DFT results

At the hybrid DFT (HSE06) level, SrP (space group P6̄2m) shows a calculated band gap of 1.14 eV.